AM05 gives nickel monophosphide (NiP) (Cmcm, No. 63) a theoretical E_gap of 0.00 eV.

GW (G₀W₀@HSE06) gives Ca1 O5 Ti2 (Pmmn, No. 59) a theoretical E_gap of 5.89 eV.

B1WC gives As1 At3 (R-3, No. 148) (at 1.5 gigapascals) a theoretical E_gap of 2.18 eV.

mBEEF gives Sr2 Zn3 (Immm, No. 71) a theoretical E_gap of 0.00 eV.